Simulation summary

SnIn$_2$Pt$_3$ in Cmcm; r²SCAN; bare intraband plasma frequency ħω_p 6.43 eV; minimum unscreened plasma energy over polarizations 5.31 eV; lowest plasmon energy 12.31 eV; −Re(ε)/Im(ε) at a wavelength of 633 nm 0.64; solar absorptance of an opaque sample 35 %; visible light transmittance of a 10 nm film 38 %
SnAlCa in Pnma; r²SCAN; bare intraband plasma frequency ħω_p 3.92 eV; minimum unscreened plasma energy over polarizations 3.09 eV; lowest plasmon energy 13.03 eV; −Re(ε)/Im(ε) at a wavelength of 633 nm 0.14; solar absorptance of an opaque sample 43 %; visible light transmittance of a 10 nm film 24 %
CuRuLa$_2$N in P4/mmm; r²SCAN; bare intraband plasma frequency ħω_p 4.08 eV; minimum unscreened plasma energy over polarizations 3.99 eV; lowest plasmon energy 11.78 eV; −Re(ε)/Im(ε) at a wavelength of 633 nm 0.30; solar absorptance of an opaque sample 44 %; visible light transmittance of a 10 nm film 29 %
Co$_2$NdB$_2$ in I4/mmm; r²SCAN; bare intraband plasma frequency ħω_p 4.10 eV; minimum unscreened plasma energy over polarizations 3.78 eV; lowest plasmon energy 14.15 eV; solar absorptance of an opaque sample 47 %; visible light transmittance of a 10 nm film 29 %; spectral width of the indefinite-permittivity range 0.00 eV